## Rh (space group No. 225), N bound to a monovacancy, vacancies in equilibrium, under 1 bar each of NH3 and H2, if no compound forms
r²SCAN+rVV10 on rescaled r²SCAN geometries results
remark: not checked against measurements
log10 of the solubility in N atoms per host atom (100 °C): -43.9
log10 of the solubility in N atoms per host atom (400 °C): -23.4
log10 of the solubility in N atoms per host atom (800 °C): -13.7

## Ir (space group No. 225), N at an interstitial site (N_i), under 1 bar each of NH3 and H2, if no compound forms
r²SCAN+rVV10 on rescaled r²SCAN geometries results
remark: the same calculation in r2SCAN missed its lab check on heats of solution
log10 of the solubility in N atoms per host atom (100 °C): -47.3
log10 of the solubility in N atoms per host atom (400 °C): -25.7
log10 of the solubility in N atoms per host atom (800 °C): -15.5

## Ni (space group No. 225), N at an interstitial site (N_i), ferromagnetic, under 1 bar each of NH3 and H2, if no compound forms
PBEsol on rescaled RPBE geometries results
remark: the same calculation in RPBE missed its lab check on heats of solution
log10 of the solubility in N atoms per host atom (100 °C): -16.9
log10 of the solubility in N atoms per host atom (400 °C): -8.9
log10 of the solubility in N atoms per host atom (800 °C): -4.9

## TiAl3 (space group I4/mmm), interstitial N, under 1 bar of N2, if no compound forms
RPBE on rescaled r²SCAN geometries results
remark: not checked against measurements; beyond the dilute limit, so only a formal value
log10 of the solubility in N atoms per host atom (100 °C): 0.3
log10 of the solubility in N atoms per host atom (400 °C): -1.9

## Ru (space group No. 194), N bound to a monovacancy, vacancies in equilibrium, under 1 bar of N2, if no compound forms
RPBE on rescaled r²SCAN geometries results
remark: not checked against measurements
log10 of the solubility in N atoms per host atom (100 °C): -52.3
log10 of the solubility in N atoms per host atom (400 °C): -30.8
log10 of the solubility in N atoms per host atom (800 °C): -20.8

## TaC (space group No. 225), N at an interstitial site (N_i), under 1 bar of N2, if no compound forms
r²SCAN results
remark: not checked against measurements
log10 of the solubility in N atoms per host atom (100 °C): -57.2
log10 of the solubility in N atoms per host atom (400 °C): -33.6
log10 of the solubility in N atoms per host atom (800 °C): -22.6

## Al2Pt (space group No. 225), N at an interstitial site (N_i), under 1 bar each of NH3 and H2, if no compound forms
r²SCAN+rVV10 on rescaled r²SCAN geometries results
remark: not checked against measurements; a lower, broken-up form of the interstitial isn't counted
log10 of the solubility in N atoms per host atom (100 °C): -22.2
log10 of the solubility in N atoms per host atom (400 °C): -11.6
log10 of the solubility in N atoms per host atom (800 °C): -6.4

## Ni3Si (space group Pm-3m), interstitial N, under 1 bar each of NH3 and H2, if no compound forms
r²SCAN results
remark: not checked against measurements
log10 of the solubility in N atoms per host atom (100 °C): -35.6
log10 of the solubility in N atoms per host atom (400 °C): -19.6
log10 of the solubility in N atoms per host atom (800 °C): -12.0